We ran r2SCAN+rVV10 on the MoRuP(10$\bar{1}$0) surface (P$\bar{6}$2m) (21.0 Å film) and found that its DOS near E$_{F}$ (about ±0.2 eV) is 0.869 states/eV per atom. When a B substitutional on C (BC) in CaCN$_{2}$ (R$\bar{3}$m) (1 in 8) is calculated with r²SCAN, the lattice parameter along the a axis is 3.683 Å, the unit-cell edge length c is 14.93 Å, the mean distance between the dopant and its 2 nearest neighbours is 1.329 Å and the relative change in mean atomic volume is 0.356 %. We ran HSE06 on the rutile TiO$_{2}$(001) surface (4.4 Å film) and found that its theoretical direct gap E$_{g}$,dir is 3.083 eV. When bulk TiO2 (rutile, P42/mnm) is measured, the smallest direct gap is 3.2 eV. When In$_{3}$Ga$_{2}$AlP$_{6}$ (C2) is calculated with r²SCAN, the E$_{form}$ is -0.46 eV per atom. When VWN$_{2}$ (Imm2) is calculated with SevenNet-0 (machine-learned potential), the modulus of rigidity (Hill average) is 113.5 GPa, the aggregate Young's modulus Y (VRH) is 305.0 GPa, the Poisson's ratio (Voigt–Reuss–Hill average) is 0.343, the speed of sound (longitudinal, polycrystalline) is 6.464 km/s, the transverse wave speed c$_{T}$ in a polycrystalline solid is 3.158 km/s and the θ$_{D}$ from elastic constants is 497.2 K. We ran r²SCAN on the Ag$_{2}$CuSn(010) surface (P2$_{1}$/m) (4.6 Å film) (remark: doubtful) and found that its DOS near E$_{F}$ (about ±0.2 eV) is 0.493 states/eV per atom. When delta′-Ti$_{2}$N (I4$_{1}$/amd) is calculated with revPBE, the DOS near E$_{F}$ (about ±0.4 eV) is 0.472 states/eV per atom. We ran PBEsol on the (11-20) surface of CuPt-ordered In2AsSb (R3m) (4.5 Å film) and found that its E$_{vac}$ − E$_{CBM}$ is 3.70 eV. We ran PBE on TaNbC (P2/m) and found that its lattice parameter along the a axis is 4.973 Å, its unit-cell parameter b is 3.130 Å and its unit-cell edge length c is 10.85 Å. When Al$_{5}$SbP$_{3}$As (P1) is calculated with PBE, the average distance between Sb and its 4 nearest neighbours is 2.644 Å. We ran SevenNet-0 (machine-learned potential) on Ca$_{8}$BiSb$_{3}$O$_{2}$ (Amm2) and found that its transverse wave speed c$_{T}$ in a polycrystalline solid is 2.303 km/s and its θ$_{D}$ from elastic constants is 257.1 K. We ran LDA on a two-dimensional crystal of HfSn$_{2}$Se$_{6}$ (C2/m) (2 layers) and found that its theoretical band gap is 0.17 eV. When a two-dimensional crystal of W$_{2}$Se$_{3}$Te (C2/m) (1 layer) is calculated with LDA, the theoretical direct gap E$_{g}$,dir is 1.459 eV. We ran PBEsol on NbVO$_{4}$ (I4$_{1}$md) and found that its transverse wave speed c$_{T}$ in a polycrystalline solid is 4.415 km/s and its θ$_{D}$ from elastic constants is 665.2 K. We ran PBE on the LiSi$_{2}$N$_{3}$(110) surface (Cmc2$_{1}$) (4.6 Å film) and found that its ⟨d$_{NN}$⟩ is 1.731 Å, its extent of the slab's atomic coordinates along the surface normal is 3.614 Å and its shortest interatomic distance d$_{min}$ is 1.653 Å. When the CdS(11$\bar{2}$0) surface (P6$_{3}$/mmc) (11.5 Å film) is calculated with PBE, the ⟨d$_{NN}$⟩ is 2.643 Å, the extent of the slab's atomic coordinates along the surface normal is 11.66 Å and the shortest interatomic distance d$_{min}$ is 2.641 Å.